Ba substituting for Sr (next to 6 Au and 12 Pd) in Sr2Pd5Au5 in Pmmm (1 in 4) was studied in WC (remark: doubtful: it includes the strain energy of another functional's geometry), where its substitution energy equals 0.0 eV. Cr incorporated on the Si sublattice (CrSi) in D03 Fe3Si (substitution level 1/8) was studied in SevenNet-0 (machine-learned potential), where its substitution energy equals 1.4 eV. Pd incorporated on the Pt sublattice (PdPt) in Ir2Pt in I4/mmm, #139 (substitution level 1/9) was studied in DFT (r2SCAN), where its substitution energy equals 0.1 eV. Within AM05, Te substituting for S in Mg3CdS4 in P-43m (1 in 16) is found to have a substitution energy of 1.1 eV. Within DFT (PBEsol), Cl substituting for O in MgHOF in Pnma (1 in 8) is found to have a substitution energy of 6.2 eV. Within r2SCAN+D3(BJ)-ATM, S incorporated on the As sublattice (SAs) (site 4 of 4) in GaAl4PAs4 in P1, #1 (substitution level 1/12) (remark: doubtful) is found to have a substitution energy of 0.2 eV. Zn incorporated on the Al sublattice (ZnAl) (site 1 of 2) in Ba2Al3 in P-1, #2 (substitution level 1/18) was studied in hybrid DFT (HSE06), where its substitution energy equals 0.1 eV. Within PET-OMat-S (machine-learned potential), P substituting for C (site 3 of 3) in Si6C5Ge in C222 (1 in 20) is found to have a substitution energy of 0.4 eV.